Computed values

Within r2SCAN+rVV10, PuP<sub>2</sub>O<sub>6</sub>F<sub>2</sub> (No. 12) is found to have a hole mass (along b) of 0.87 m_e and a hole mass (normal to the bc plane) of 4.8 m_e.

Within r2SCAN+rVV10, Cs2MgS2 (Ibam) is found to have a hole mass (along b) of 1.3 m_e, a hole mass (along c) of 1.6 m_e and a hole mass (along a) of 2.8 m_e.

CaY2Po4 (P2/m) was studied in r2SCAN+rVV10, where its hole mass (along b) equals 0.28 m_e, its hole mass (along a) equals 0.36 m_e and its hole mass (normal to the ab plane) equals 0.78 m_e.

manganotantalite (manganese tantalate) was studied in r2SCAN+U, where its hole mass (along c) equals 3.7 m_e and its hole mass (along a) equals 4.9 m_e.

Within r2SCAN+U, SrCdMnF<sub>6</sub> (No. 102) is found to have a hole mass (in the ab plane) of 5.2 m_e and a hole mass (along c) of 45 m_e.

Within r2SCAN+rVV10, C<sub>18</sub>H<sub>22</sub>N<sub>2</sub>O<sub>6</sub> (No. 5) is found to have a hole mass (along b) of 2.5 m_e, a hole mass (along a) of 3.3 m_e and a hole mass (normal to the ab plane) of 20 m_e.

Within r²SCAN, SnRuIrO<sub>6</sub> (No. 102) is found to have a hole mass (in the ab plane) of 1.9 m_e and a hole mass (along c) of 3.6 m_e.

Within r²SCAN, CaCoN<sub>3</sub> (No. 12) is found to have a hole mass (at 2° from the normal to the ab plane) of 0.49 m_e, a hole mass (at 2° from a) of 3.2 m_e and a hole mass (along b) of 6.0 m_e.